Calculated properties

formula  case  functional  remark  adsorption energy of the pre-reaction complex (negative if exothermic) [eV]
Ge(110):H (1 H per top Ge)  etch step (*Ge)(*GeH)2Ge(NH2) + HCl(g) → (*Ge)(*GeH)GeCl(NH2) + *GeH2 (HCl breaking the Ge-Ge chain bond), 1.36 nm² cell  RPBE//r2SCAN+rVV10  not checked against measurements; a proton is already shared or passed in the adsorbed state  -0.29